Simulation summary

Within PBEsol ΔSCF on r2SCAN+rVV10 geometries, a Si atom (in Cl5Si2; bonded to 2 Cl and Si, and to O of the surface) of reacted Si2Cl6 (split into Cl5Si2 (on O) and Cl (with no bond to the surface)) on a-HfO₂ functionalized with OH at 6.7 groups/nm² (adsorbed at an areal density of 0.84/nm²) (remark: its lab check passed, but had no case like this; one small patch, and a learned potential made the glass; other products may be lower) is found to have a core-level Si 2p3/2 binding energy (from the vacuum level of the adsorbate-free surface, calibrated to one measured line) of 106.73 eV.
A Zn atom (neighbours O at 1.98, 1.98, 2.00 and 2.27 Å; nearest metal Ga at 2.83 Å; 2.04 Å from the defect) at an O vacancy (charge +1; the missing O was bonded to 1 In and 2 Zn; nearest metals Zn at 2.0 Å, Zn at 2.3 Å, In at 2.3 Å, Ga at 3.3 Å and Ga at 3.5 Å) in amorphous In-Ga-Zn-O (In:Ga:Zn = 1:1:2) was studied in HSE06 on r2SCAN geometries (remark: a learned potential made the glass; it may ionize in a larger cell; this form is never the stable one in HSE06), where its net s spin on the atom (in its PAW sphere) equals 0.015 electrons, its net p spin on the atom (in its PAW sphere) equals 0.005 electrons and its net d spin on the atom (in its PAW sphere) equals 0.002 electrons.
Ruthenium diffusion by exchange with a vacancy in Nb₄N₃ (I4/mmm) (replacing niobium, with a niobium-site vacancy as its partner) was studied in HSE06 on r2SCAN geometries (remark: not checked against measurements; a hybrid on so coarse a k-mesh is unreliable in a metal; activation energies built on it missed their lab check), where its migration barrier (within the (001) plane) equals 3.54 eV.
Within transition-state theory on optB88-vdW//r2SCAN+rVV10, bis(ethylcyclopentadienyl)ruthenium adsorbed on a full inhibitor layer of acetic acid (bound by AcOH + OH* → C2H3O2* + H2O; 5.4 per nm²), less one molecule per cell, on amorphous Al₂O₃ with 7.2 OH per 100 Å² of surface (1.11 nm² of surface per supercell) (remark: not checked against measurements; one patch of a glass that a learned potential made; the reference layer relaxed to a lower form; the slab has a lower form; with estimated vibrations) is found to have a Arrhenius activation energy of molecular desorption (250 °C) of 1.05 eV, a log10 of the rate constant of molecular desorption in s⁻¹ (150 °C) of 5.7, a log10 of the rate constant of molecular desorption in s⁻¹ (250 °C) of 8.1 and a log10 of the rate constant of molecular desorption in s⁻¹ (350 °C) of 9.7.
The band of the Hf-O stretch of O bonded to Hf and Si (mixed with the motion of the slab's own bonds; Si-O stretch of O bonded to Hf and Si; one mode per cell) at the reacting site after the step O-H* + HfCl4 → O-HfCl3* + HCl on (2×1)-reconstructed Si(100) surface with each dimer capped by one OH and one H and all OH on the same side of the row (computational cell 1.2 nm² in area) was studied in DFT-PBEsol (remark: the product may have lower forms; less sure, as it couples to atoms that were held), where its harmonic wavenumber equals 471 cm-1.
oxygen vacancy (V_O) in amorphous indium gallium zinc oxide with In:Ga:Zn = 3:1:2 (independent structural model 3 with 168 atoms) was studied in DD-PBE0 + transition-state theory with r2SCAN prefactors (remark: a learned potential made the glass; not checked against measurements; corrected for the glass's own relaxation), where its log10 of the defect's diffusivity in cm²/s (at 100 °C, Fermi level at the conduction band minimum, with trapping at charge 0) equals -20.7, its log10 of the defect's diffusivity in cm²/s (at 200 °C, Fermi level at the conduction band minimum, with trapping at charge 0) equals -16.5 and its log10 of the defect's diffusivity in cm²/s (at 400 °C, Fermi level at the conduction band minimum, with trapping at charge 0) equals -12.0.
The step along [001] on the (110) surface of W (Im-3m) (unreconstructed, one layer high, from the vicinal (210) surface with terraces 6.7 Å wide) was studied in DFT-PBEsol (remark: such dipoles came out smaller than the few measured ones), where its step dipole moment per period (positive if it lowers the work function) equals 0.298 D.
Within scalar-relativistic LDA, an isolated Ca⁰–Te⁰ atom pair (state: lowest found, energy reference: free atoms) (remark: not checked against measurements) is found to have an interaction energy (2 Å apart) of 0.625 eV, an interaction energy (2.2 Å apart) of -2.176 eV and an interaction energy (2.4 Å apart) of -3.376 eV.
Within detailed balance with unit sticking on rev-vdW-DF2, SiH₂I₂ adsorbed on Si-terminated MnP-type RhSi(011) (axes b < a < c) (remark: this method missed its lab check on binding energies; some starts fell apart, so it may be short-lived) is found to have a log10 of the desorption rate constant in s⁻¹ (200 °C) of 9.0, a log10 of the desorption rate constant in s⁻¹ (300 °C) of 10.3 and a log10 of the desorption rate constant in s⁻¹ (400 °C) of 11.2.
Within PBEsol on rescaled r2SCAN geometries, Nb (Im3̄m) (remark: not checked against measurements) is found to have a bulk ballistic conductance per area at 300 K (along [111]) of 1.92 ×10¹⁵ S/m².
cleavage of the PtF₄–F bond in gas-phase PtF₅ was studied in ωB97M-V//ωB97X-D3(BJ) (remark: not checked against measurements), where its bond dissociation energy at 0 K equals 1.27 eV.
Within DFT-r2SCAN, RuAl (Pm-3m) (in tension along [211], other stresses relaxed) (remark: run without spin, though a magnetic state lies lower at the highest stress; past the first instability in r2SCAN) is found to have a lowest phonon frequency (over a small supercell's wavevectors without the translations, negative if imaginary, at 15% tensile strain) of -1.54 THz and a lowest phonon frequency (over a small supercell's wavevectors without the translations, negative if imaginary, at 17.5% tensile strain) of -2.85 THz.
A recoiling N atom in Si₃N₄ (β-Si₃N₄ lattice, site on a triad axis, 3-fold coordinated by Si, cell size 182 atoms, temperature 0 K, knock-on misaligned from [0001] by ca. 3° and aimed 87° off a bonded neighbour, N atom at a lateral offset of 0.1 Å and a forward distance of 2.9 Å, one event with 17.2 eV imparted to the struck atom) was studied in r2SCAN molecular dynamics, where its potential energy over the perfect crystal's (at 2.94 fs) equals 1.12 eV, its potential energy over the perfect crystal's (at 3.7 fs) equals 1.79 eV, its potential energy over the perfect crystal's (at 5.27 fs) equals 3.58 eV, its potential energy over the perfect crystal's (at 7.85 fs) equals 6.88 eV, its potential energy over the perfect crystal's (at 11.98 fs) equals 9.80 eV and its potential energy over the perfect crystal's (at 17.49 fs) equals 12.73 eV.
Within r2SCAN+rVV10 + harmonic transition-state theory on rescaled r2SCAN geometries and vibrations, N migration by the interstitial mechanism in Ru (P63/mmc) (in the fastest direction, along [001], under 1 bar each of NH3 and H2, as if the solution stayed dilute and no compound formed) (remark: the same calculation in r2SCAN missed its lab check on diffusivities) is found to have a log10 of the permeability in atoms/(m s) (100 °C) of -23.0, a log10 of the permeability in atoms/(m s) (400 °C) of -2.2 and a log10 of the permeability in atoms/(m s) (800 °C) of 7.6.
Within r2SCAN+rVV10, the removal of one surface atom as Co(g) on initially bare CoSi2(111), ending in a Si-Co-Si trilayer, after adsorbing 8.2 H per nm² (periodic surface cell, 1.10 nm² in area) (remark: not checked against measurements; an upper bound) is found to have a removal energy (at the easiest site found, with any ligands taken from the surface) of 6.92 eV.
an extra Sn atom in organosilicate glass (SiCOH) with CH2 as a quarter of its bridges (charge 0, mean over cells) was studied in HSE06 on r2SCAN geometries (remark: not checked against measurements; the glass is a bond-switching model), where its barrier to migrate 10 Å from its lowest site equals 2.40 eV.